Simulation summary

1. an O vacancy near the interface of HfSiO4 on Si(001), 1.2 Å into the amorphous HfSiO4 from interface 2, the lower (001) face of Si against HfSiO4, at a site bonded to 1 Hf + 1 Si: DFT-HSE06 (remark: one site in one model; a metastable level; not converged with the cell's size; a lower structure may be missing; this method missed its lab check; includes rebonding) vertical charge transition level above the Si VBM (charge +2 → +1) 0.63 eV, relaxation energy after the vertical transition from charge +2 to +1 0.61 eV, configuration coordinate displacement ΔQ for the +2/+1 transition 14.3 amu^½ Å